isolated copper atom adsorbed on the graphene basal plane / r2SCAN+rVV10 / nearest C neighbor distance in the transition-state geometry of the most favorable hop 2.08 Å / height h at the TS of the most favorable hop, above the top atom of the clean surface 2.13 Å / Bader charge in the transition state (TS) of the easiest hop 0.12 e / magnitude of the adatom's Hirshfeld spin moment at the transition state of the lowest-barrier hop 0.77 Bohr magnetons